compound; space group; system; method; remark; result
6H-BaFeO₃; -; B_O center (site 1 of 2), 1 in 18; PBEsol+DMFT; -; "largest lasting moment of a d shell in the paramagnet 4.570 μB; largest instantaneous moment of a d shell 4.615 μB"
Ba2MnO3; C2/c; -; PBEsol+DMFT; not the ground state; "largest lasting moment of a d shell in the paramagnet 4.753 μB; largest instantaneous moment of a d shell 4.779 μB"
Nb₃Pd; -; slab cut parallel to the (010) plane, about 9 Å thick ({110} on the underlying cubic axes), with Zr for the outermost Nb; PBEsol+DMFT; -; "largest lasting moment of a d shell in the paramagnet 0.109 μB; largest instantaneous moment of a d shell 1.750 μB; mass enhancement of the quasiparticles 1.042"
CoHf₂N₂(001) slab; I4/mmm; 5.8 Å film; PBEsol+DMFT; -; "largest lasting moment of a d shell in the paramagnet 0.599 μB; largest instantaneous moment of a d shell 1.480 μB; mass enhancement of the quasiparticles 2.047"
Ge₂TiZr₂; P4/mbm; V_Ti (q = 0) center, 30-atom cell; PBEsol+DMFT; -; "largest lasting moment of a d shell in the paramagnet 0.422 μB; largest instantaneous moment of a d shell 1.668 μB"
Al₃Co₃Cu; R3m; -; PBEsol+DMFT; -; "largest lasting moment of a d shell in the paramagnet 1.050 μB; largest instantaneous moment of a d shell 1.679 μB"
MnRh₄Sb₃Sr₂; P4̄m2; -; PBEsol+DMFT; not the ground state; "largest lasting moment of a d shell in the paramagnet 3.851 μB; largest instantaneous moment of a d shell 3.946 μB"
CoMn₃Si₄; R3; -; PBEsol+DMFT; -; "largest lasting moment of a d shell in the paramagnet 0.632 μB; largest instantaneous moment of a d shell 1.965 μB"